crystal	space group	case	functional	remark	surface energy [J/m^2]
Sr2YSbO6	No. 148	(11-20)-oriented surface, 11.7 Å film	r2SCAN+D3(BJ)-ATM	-	1.5
Sr4ZnIn	No. 123	(110)-oriented surface, 5.6 Å film	r²SCAN	-	0.5
Nb2RuSi2	No. 127	(100)-oriented surface, 12.1 Å film	r²SCAN	-	2.7
CaAg2S2	No. 164	(11-20)-oriented surface, 10.3 Å film	WC	doubtful: it includes the strain energy of another functional's geometry	0.7